DFT results

At the PET-MAD-S 1.6 (machine-learned potential) level, LaY5As5P (Cm) shows a formation energy from the elements of -1.83 eV/atom. At the HSE06 level, tetragonal RhMo2V3 (P4/mmm) (remark: doubtful: it includes the strain energy of another functional's geometry) shows a formation energy from the elements of -0.27 eV/atom. At the TPSS level, orthorhombic Ir6ZrHf2Sc3 (Cmmm) (remark: doubtful: it includes the strain energy of another functional's geometry) shows a formation energy from the elements of -0.95 eV/atom. At the r2SCAN+D3(BJ) level, rhombohedral Ba2NF (R-3m) shows a formation energy from the elements of -2.02 eV/atom. According to PET-OMat-S (machine-learned potential), orthorhombic NiTaTe2 (Pmna) (remark: doubtful: it includes the strain energy of another functional's geometry) has a formation energy from the elements of -0.38 eV/atom. According to OFR2, monoclinic NiTa2Ge (P21/m) (remark: doubtful: it includes the strain energy of another functional's geometry) has a formation energy from the elements of -0.32 eV/atom. According to PBEsol, Nb10C7 (C2/m) has a formation energy from the elements of -0.62 eV/atom. According to PBEsol, monoclinic Sn2Si5C (Cm) has a formation energy from the elements of 0.21 eV/atom. According to r2SCAN, tetragonal Cr2GdSi2 (I4/mmm) (remark: doubtful) has a formation energy from the elements of -0.40 eV/atom. According to LDA, monoclinic Sc2Sb2Se3Te3 (Cm) (remark: doubtful: it includes the strain energy of another functional's geometry) has a formation energy from the elements of -0.77 eV/atom. At the HSE06 level, tetragonal InZn2La2 (P4/mbm) (remark: doubtful: it includes the strain energy of another functional's geometry) shows a formation energy from the elements of -0.46 eV/atom. At the rev-vdW-DF2 level, rhombohedral InLiSe2 (R-3m) (remark: doubtful: it includes the strain energy of another functional's geometry) shows a formation energy from the elements of -0.82 eV/atom.